{"compound": "Ir(C2H4)2Cp adsorbed on Al/Ir-terminated IrAl(110)", "method": "detailed balance with unit sticking on optB88-vdW//rev-vdW-DF2", "remark": "the same calculation in rev-vdW-DF2 missed its lab check on binding energies", "base-10 logarithm of the desorption rate constant in s⁻¹ at 200 °C": 10.5, "base-10 logarithm of the desorption rate constant in s⁻¹ at 300 °C": 11.7, "base-10 logarithm of the desorption rate constant in s⁻¹ at 400 °C": 12.4}
{"compound": "CH3F adspecies on the Al termination of CuAl2(001) (theta phase)", "method": "detailed balance with unit sticking on rev-vdW-DF2", "remark": "this method missed its lab check on binding energies", "base-10 logarithm of the desorption rate constant in s⁻¹ at 200 °C": 12.3, "base-10 logarithm of the desorption rate constant in s⁻¹ at 300 °C": 12.6, "base-10 logarithm of the desorption rate constant in s⁻¹ at 400 °C": 12.7}
{"compound": "BH2OC(CH3)(CHC(CH3)(O)) on Mo(321)", "method": "detailed balance with unit sticking on r2SCAN+rVV10//rev-vdW-DF2", "remark": "the same calculation in rev-vdW-DF2 missed its lab check on binding energies", "base-10 logarithm of the desorption rate constant in s⁻¹ at 200 °C": -24.8, "base-10 logarithm of the desorption rate constant in s⁻¹ at 300 °C": -17.1, "base-10 logarithm of the desorption rate constant in s⁻¹ at 400 °C": -11.7}
{"compound": "MoCl4 on Si-terminated tetragonal MoSi2(112)", "method": "detailed balance with unit sticking on rev-vdW-DF2", "remark": "this method missed its lab check on binding energies", "base-10 logarithm of the desorption rate constant in s⁻¹ at 200 °C": -10.2, "base-10 logarithm of the desorption rate constant in s⁻¹ at 300 °C": -5.4, "base-10 logarithm of the desorption rate constant in s⁻¹ at 400 °C": -2.0}
{"compound": "adsorbed cyclo[C(CH2CH3)CH2CH2CH2CH] on the Ni-terminated δ-Ni2Si(100) surface (axes b < a < c)", "method": "detailed balance with unit sticking on rev-vdW-DF2", "remark": "this method missed its lab check on binding energies", "base-10 logarithm of the desorption rate constant in s⁻¹ at 200 °C": 1.2, "base-10 logarithm of the desorption rate constant in s⁻¹ at 300 °C": 4.2, "base-10 logarithm of the desorption rate constant in s⁻¹ at 400 °C": 6.3}
{"compound": "cyclo-CH2CH2CH2CH2CH2CH2CH2CH2_ads at the Rh(211) surface", "method": "detailed balance with unit sticking on rev-vdW-DF2", "remark": "this method missed its lab check on binding energies", "base-10 logarithm of the desorption rate constant in s⁻¹ at 200 °C": 6.2, "base-10 logarithm of the desorption rate constant in s⁻¹ at 300 °C": 8.0, "base-10 logarithm of the desorption rate constant in s⁻¹ at 400 °C": 9.2}
{"compound": "SiI2 adsorbed on the Ni/Si-terminated NiSi(111) surface", "method": "detailed balance with unit sticking on optB88-vdW//rev-vdW-DF2", "remark": "the same calculation in rev-vdW-DF2 missed its lab check on binding energies; the surface itself rearranges; a bond is so stretched that an adsorbate may be little more than its pieces; some starts fell apart, so it may be short-lived", "base-10 logarithm of the desorption rate constant in s⁻¹ at 200 °C": -10.0, "base-10 logarithm of the desorption rate constant in s⁻¹ at 300 °C": -5.3, "base-10 logarithm of the desorption rate constant in s⁻¹ at 400 °C": -2.0}
{"compound": "CH3I_ads on iridium (111)", "method": "detailed balance with unit sticking on r2SCAN+rVV10//rev-vdW-DF2", "remark": "the same calculation in rev-vdW-DF2 missed its lab check on binding energies", "base-10 logarithm of the desorption rate constant in s⁻¹ at 200 °C": 2.6, "base-10 logarithm of the desorption rate constant in s⁻¹ at 300 °C": 4.8, "base-10 logarithm of the desorption rate constant in s⁻¹ at 400 °C": 6.3}